Calculated properties

An O atom (bonded to 2 Ga and 1 Zn; 2.92 Å from the defect) at an O vacancy holding one H (charge +1; as H on metal; the missing O was bonded to 2 Ga and 1 Zn; nearest metals Ga at 1.8 Å, Zn at 2.0 Å, Ga at 2.8 Å, Ga at 3.5 Å and Ga at 3.6 Å) in a-GaZnO (Ga:Zn = 1:1) was studied in LAK on r2SCAN geometries (remark: such values missed their lab check; a learned potential made the glass), where its quadrupole coupling C_Q of ¹⁷O equals 5.33 MHz.
The band of the antisymmetric C-H stretch of CH3 bonded to Si (4 modes per cell) at the reacting site after the step O-H* + SiMe3(OMe) → O-SiMe2(OMe)* + CH4 on amorphous SiO₂ surface with 4.1 OH groups per nm² (1.5 nm² cell) was studied in PBEsol (remark: not checked against measurements; one small patch, and a learned potential made the glass; the product may have lower forms), where its infrared intensity (per cell, field normal to the surface) equals 3.1 km/mol.
Cu_Al in rhombohedral LaAlO₃ (R3̄c, no. 167) (net spin 2 μB at charge 0 and 1 μB at charge -1) was studied in DD-r2SCAN (remark: such values missed their lab check), where its relaxation energy (charge 0, from the geometry of charge -1) equals 1.08 eV, its Huang Rhys factor (charge 0, from the geometry of charge -1) equals 23, its effective phonon energy (charge 0, along the 0/-1 configuration coordinate) equals 40 meV, its relaxation energy (charge -1, from the geometry of charge 0) equals 1.16 eV, its Huang Rhys factor (charge -1, from the geometry of charge 0) equals 25 and its effective phonon energy (charge -1, along the 0/-1 configuration coordinate) equals 40 meV.
Within transition-state theory on PBEsol, an Ag adatom on Hf(0001) (remark: the same calculation in r2SCAN+rVV10 missed its lab check on barriers; only a scale, as the barrier is under 3 kT) is found to have a rate per path of hopping in the easiest direction (250 °C) of 1.2e+11 s⁻¹ and a rate per path of hopping in the easiest direction (400 °C) of 2.1e+11 s⁻¹.